DFT results

Formula, Space group, Functional, net magnetic moment μ [μB per atom]
AgSn3Te4, Pm-3m, r2SCAN+rVV10, 0.00
hexagonal RbCdBi, P63/mmc, r2SCAN, 0.00
orthorhombic CrCoP, Pnma, PBE, 0.00
hexagonal Ta2NbS6, P63/mcm, r2SCAN+rVV10, 0.00